Simulation summary

[r2SCAN meta-GGA] NaZr2VF11 (space group C2/m): calculated direct gap E_g^dir = 1.58 eV
[r2SCAN+U+rVV10] NaTiCl3 (space group Fddd): site magnetic moment (max.) = 1.58 μ_B, volume magnetization μ_0M = 0.00 T, min(E_non-FM) − E_FM = -6 meV per magnetic atom
[r2SCAN meta-GGA] SrBeGe2S6 (space group I4/mcm): net spin moment = 0.00 μ_B/atom
[r2SCAN meta-GGA] Ta3Ni2SiB (space group Fd-3m), without spin polarization: atomic volume = 13.2 Å³/atom